First-principles data

When monoclinic AuSbTe (space group C2/c, #15) (temperature: 600, bands: hse06, carriers: holes, doping: 19) is calculated with phonons at Γ and the response to a field (r²SCAN+rVV10), the AMSET input static dielectric constant ε_0 is 41.6 and the effective polar-optical-phonon (POP) energy is 13 meV.
We ran phonons at Γ and the response to a field (r²SCAN) on tetragonal Th2Ni2InBi (space group I-42d, #122) (temperature: 900, bands: hse06, carriers: electrons, doping: 19) and found that its AMSET input static dielectric constant ε_0 is 33.9 and its effective polar-optical-phonon (POP) energy is 19 meV.
When anduoite (RuAs2) is calculated with phonons at Γ and the response to a field (r²SCAN), the AMSET input static dielectric constant ε_0 is 31.7 and the effective polar-optical-phonon (POP) energy is 36 meV.
We ran phonons at Γ and the response to a field (r²SCAN+rVV10) on rhombohedral Bi2Te3 (space group R-3m, #166) (temperature: 300, bands: hse06, carriers: holes, doping: 19) and found that its AMSET input static dielectric constant ε_0 is 73.5 and its effective polar-optical-phonon (POP) energy is 16 meV.
We ran phonons at Γ and the response to a field (r²SCAN+rVV10) on NaBiTeSe (space group R-3m) and found that its AMSET input static dielectric constant ε_0 is 43.0 and its effective polar-optical-phonon (POP) energy is 20 meV.
When tetragonal CdSbP (space group P4_122, #91) (temperature: 600, bands: hse06, carriers: electrons, doping: 19) is calculated with phonons at Γ and the response to a field (r²SCAN), the AMSET input static dielectric constant ε_0 is 19.0 and the effective polar-optical-phonon (POP) energy is 13 meV.
When Ge4Te3S (space group R-3m) (temperature: 600, bands: hse06, carriers: holes, doping: 19) is calculated with phonons at Γ and the response to a field (r²SCAN+rVV10), the AMSET input static dielectric constant ε_0 is 29.0 and the effective polar-optical-phonon (POP) energy is 22 meV.
When hexagonal PbTe (space group P6_3/mmc, #194) (temperature: 300, bands: hse06, carriers: holes, doping: 19) is calculated with phonons at Γ and the response to a field (r²SCAN+rVV10), the AMSET input static dielectric constant ε_0 is 180.3 and the effective polar-optical-phonon (POP) energy is 15 meV.
We ran phonons at Γ and the response to a field (r²SCAN+rVV10) on monoclinic PbSnS2 (space group P2_1/m, #11) (temperature: 600, bands: hse06, carriers: electrons, doping: 19) and found that its AMSET input static dielectric constant ε_0 is 33.9 and its effective polar-optical-phonon (POP) energy is 29 meV.
We ran phonons at Γ and the response to a field (r²SCAN+rVV10) on orthorhombic MgHg2S3 (space group Imm2, #44) and found that its AMSET input static dielectric constant ε_0 is 14.0 and its effective polar-optical-phonon (POP) energy is 24 meV.
We ran phonons at Γ and the response to a field (r²SCAN) on AgSe (space group Pa-3) (temperature: 300, bands: hse06, carriers: holes, doping: 19) and found that its AMSET input static dielectric constant ε_0 is 10.5 and its effective polar-optical-phonon (POP) energy is 12 meV.
We ran phonons at Γ and the response to a field (r²SCAN+U+rVV10) on rhombohedral Ba2SrNi3O9 (space group R-3c, #167) (temperature: 600, bands: hse06, carriers: electrons, doping: 19) and found that its AMSET input static dielectric constant ε_0 is 22.2 and its effective polar-optical-phonon (POP) energy is 40 meV.
We ran phonons at Γ and the response to a field (r²SCAN+rVV10) on tetragonal CdAs2 (space group I4_122, #98) (temperature: 900, bands: hse06, carriers: electrons, doping: 19) and found that its AMSET input static dielectric constant ε_0 is 17.7 and its effective polar-optical-phonon (POP) energy is 13 meV.
We ran phonons at Γ and the response to a field (r²SCAN) on cubic LiZrNiIn (space group F-43m, #216) (temperature: 600, bands: hse06, carriers: holes, doping: 19) and found that its AMSET input static dielectric constant ε_0 is 31.6 and its effective polar-optical-phonon (POP) energy is 29 meV.
When 2H-BaNiO3 (space group P6_3/mmc, #194) (temperature: 600, bands: hse06, carriers: electrons, doping: 19) is calculated with phonons at Γ and the response to a field (r²SCAN+U+rVV10), the AMSET input static dielectric constant ε_0 is 27.7 and the effective polar-optical-phonon (POP) energy is 31 meV.
We ran phonons at Γ and the response to a field (r²SCAN) on orthorhombic Ba3BN3 (space group P2_12_12_1, #19) (temperature: 900, bands: hse06, carriers: electrons, doping: 19) and found that its AMSET input static dielectric constant ε_0 is 29.5 and its effective polar-optical-phonon (POP) energy is 37 meV.